{"formula": "the gas-phase reaction Al(CH3)3 + Si(NH2)(OSiH3)3 → Al(NHSi(OSiH3)3)(CH3)2 + CH4", "case": "second reactant: a molecular model of an amino group on oxide; surface modeled: silicon oxynitride", "xc": "ωB97X-D3(BJ)", "remark": "the new group bends back onto the metal, which a surface may not allow", "zero-point contribution to the reaction enthalpy [kJ/mol]": 3.3}